Computed values

With HSE06, we obtain for the fluorine–fluorine complex (F(O)–F(O)) in orthorhombic Hf1 O2 (Pca2_1) (lowest-energy configuration for each charge state) (remark: it may have changed its form; not checked against measurements) a formation energy at +2% (001) biaxial strain relative to the unstrained crystal, q = 0 of -98 meV.
With HSE06, we obtain for the arsenic–fluorine complex (As(Si)–F(O)) in alpha-quartz SiO2 (P3_221) (lowest-energy configuration for each charge state) (remark: it may have changed its form; not checked against measurements) a formation energy at +2% (001) biaxial strain relative to the unstrained crystal, charge state -2, Fermi level at the valence band maximum of -226 meV.
Calculations on the boron–vacancy complex (B(Si)–V(O)) in hafnon (HfSiO4) (lowest-energy configuration for each charge state) with HSE06 (remark: it may have changed its form; not checked against measurements) yield a formation energy at +2% (001) biaxial strain relative to the unstrained crystal, charge state +1, Fermi level at the valence band maximum of -3 meV.
With HSE06, we obtain for the aluminum–vacancy complex (Al(La)–V(O)) in A-type La2O3 (lowest-energy configuration for each charge state) (remark: it may have changed its form; not checked against measurements) a formation energy at +2% (001) biaxial strain relative to the unstrained crystal, charge state +2, Fermi level at the valence band maximum of 424 meV.